DFT results

crystal, space group, system, method, remark, result
monoclinic HfO2, -, "interstitial Co, charge 0, spin 1/2, about C1 symmetry, nucleus: O with 1 Co at 1.98 Å and 4 Hf at 2.17 to 2.32 Å, 1.98 Å from the atom with the most spin", PBEsol on HSE06 geometries, -, "isotropic ¹⁷O hyperfine constant A_iso -9.28 MHz; oxygen-17 anisotropic hyperfine constant b, defined by A∥ = a + 2b 0.46 MHz; ¹⁷O quadrupolar coupling constant C_Q -2.83 MHz; integrated spin magnetization in the atom's Voronoi volume -0.001 electrons"
alpha-quartz SiO2, P3221, "defect pair of As incorporated on the Si sublattice and P incorporated on the Si sublattice, charge -1, spin 1/2, about C1 symmetry, nucleus: O with 1 P at 1.45 Å, 2.76 Å from the atom with the most spin", HSE06, this charge is never the stable one, "isotropic ¹⁷O hyperfine constant A_iso -50.4 MHz; oxygen-17 anisotropic hyperfine constant b, defined by A∥ = a + 2b -2.97 MHz; ¹⁷O quadrupolar coupling constant C_Q -4.25 MHz; EFG asymmetry (V_xx − V_yy)/V_zz 0.21; integrated spin magnetization in the atom's Voronoi volume 0.045 electrons; PAW-sphere s spin population of the atom 0.005 electrons"
ordered Hf0.5Zr0.5O2, Pc, "Cu incorporated on the Hf sublattice, polar orthorhombic phase, Hf and Zr in alternate (001) planes, charge -1, spin 1, about C1 symmetry, nucleus: O with 2 Zr at 2.07 to 2.17 Å and 1 Hf at 2.15 Å, 2.44 Å from the atom with the most spin", DD-PBE0 on HSE06 geometries, -, "isotropic ¹⁷O hyperfine constant A_iso -6.14 MHz; oxygen-17 anisotropic hyperfine constant b, defined by A∥ = a + 2b -3.91 MHz; ¹⁷O quadrupolar coupling constant C_Q -1.69 MHz; integrated spin magnetization in the atom's Voronoi volume 0.044 electrons"
InGaZnO4, P2/m, "defect pair of Al incorporated on the Zn sublattice and an In-site vacancy, Ga and Zn ordered in rows, charge -1, spin 1/2, on the In site with 6 O at a mean 2.19 Å, about Cs symmetry, nucleus: O with 1 Zn at 2.02 Å and 2 In at 2.22 to 2.23 Å, with the most spin", r2SCAN on HSE06 geometries, in a test radical the isotropic part was over 25% off the all-electron value, "isotropic ¹⁷O hyperfine constant A_iso -94.6 MHz; oxygen-17 anisotropic hyperfine constant b, defined by A∥ = a + 2b -118 MHz"
wurtzite GaN, -, "defect pair of O incorporated on the N sublattice and a Ga-site vacancy, charge +1, spin 3/2, about Cs symmetry, nucleus: O with 3 Ga at 1.91 to 1.92 Å, part of the defect, 3.57 Å from the atom with the most spin", PBEsol on HSE06 geometries, a state with opposed spins is lower; the ground state is unsure, "isotropic ¹⁷O hyperfine constant A_iso -0.17 MHz; oxygen-17 anisotropic hyperfine constant b, defined by A∥ = a + 2b -1.15 MHz; ¹⁷O quadrupolar coupling constant C_Q 4.98 MHz; integrated spin magnetization in the atom's Voronoi volume 0.024 electrons"
alpha-Al2O3, R-3c, "Si on Al's site, charge 0, spin 1/2, about C3 symmetry, nucleus: O with 1 Si at 1.73 Å and 3 Al at 1.88 to 2.10 Å, 1.73 Å from the atom with the most spin, mean of 3 alike", PBEsol on HSE06 geometries, this charge is never the stable one, "isotropic ¹⁷O hyperfine constant A_iso -104 MHz; oxygen-17 anisotropic hyperfine constant b, defined by A∥ = a + 2b -6.92 MHz; integrated spin magnetization in the atom's Voronoi volume 0.050 electrons"